When O8SiSnZr2 in I-4m2, no. 119 is calculated with DFT-PBE, the volume per atom is 12 Å3/atom.
When BiO3Ru in R3c, no. 161 is calculated with DFT-r2SCAN, the volume per atom is 12 Å3/atom.
When AuCu2PdSn4 in Pmm2, no. 25 (m/n superlattice, m = 2, n = 2) is calculated with PET-MAD-S 1.6 (machine-learned potential), the volume per atom is 20 Å3/atom.
When AsGaInN in P3m1, no. 156 is calculated with PET-OMat-S (machine-learned potential), the volume per atom is 20 Å3/atom.